rock-salt ScAs (Fm-3m) by derived from our DFT code (r2SCAN) and from the RPA on formation and cohesion (on PBE's orbitals) -> RPA correction to E_form 0.12 eV per atom
AlB2-type vanadium diboride by derived from our DFT code (r2SCAN) and from the RPA on formation and cohesion (on PBE's orbitals) -> RPA correction to E_form 0.05 eV per atom
rock-salt LaN (Fm-3m) by derived from our DFT code (r2SCAN) and from the RPA on formation and cohesion (on PBE's orbitals) -> RPA correction to E_form 0.17 eV per atom
wurtzite copper(I) hydride by derived from ABINIT (r2SCAN) and from the RPA on formation and cohesion (on PBE's orbitals) -> RPA correction to E_form 0.02 eV per atom
half-Heusler BiCoZr by derived from our DFT code (r2SCAN) and from the RPA on formation and cohesion (on PBE's orbitals) -> RPA correction to E_form -0.10 eV per atom
OsZr (Pm-3m, #221) by derived from our DFT code (r2SCAN) and from the RPA on formation and cohesion (on PBE's orbitals) -> RPA correction to E_form 0.05 eV per atom
PbPd2Sc (Fm-3m, #225) by derived from our DFT code (r2SCAN) and from the RPA on formation and cohesion (on PBE's orbitals) -> RPA correction to E_form -0.05 eV per atom
rock-salt LaSe (Fm-3m) by derived from our DFT code (r2SCAN) and from the RPA on formation and cohesion (on PBE's orbitals) -> RPA correction to E_form 0.17 eV per atom
PtNa2H4 (I4/mmm, #139) by derived from ABINIT (r2SCAN) and from the RPA on formation and cohesion (on PBE's orbitals) -> RPA correction to E_form 0.06 eV per atom
ZrTe (P-6m2) by derived from our DFT code (r2SCAN) and from the RPA on formation and cohesion (on PBE's orbitals) -> RPA correction to E_form -0.03 eV per atom
ZrScN2 (R-3m, #166) by derived from our DFT code (r2SCAN) and from the RPA on formation and cohesion (on PBE's orbitals) -> RPA correction to E_form 0.13 eV per atom
CeNH (F-43m, #216) by derived from our DFT code (r2SCAN) and from the RPA on formation and cohesion (on PBE's orbitals) -> RPA correction to E_form 0.10 eV per atom
Be12Nb (I4/mmm, #139) by derived from our DFT code (r2SCAN) and from the RPA on formation and cohesion (on PBE's orbitals) -> RPA correction to E_form 0.01 eV per atom
half-Heusler NiScSb by derived from our DFT code (r2SCAN) and from the RPA on formation and cohesion (on PBE's orbitals) -> RPA correction to E_form 0.01 eV per atom
PdZrH3 (Cmcm, #63) by derived from our DFT code (r2SCAN) and from the RPA on formation and cohesion (on PBE's orbitals) -> RPA correction to E_form 0.07 eV per atom
Pd3H4 (P-43m) by derived from ABINIT (r2SCAN) and from the RPA on formation and cohesion (on PBE's orbitals) -> RPA correction to E_form 0.11 eV per atom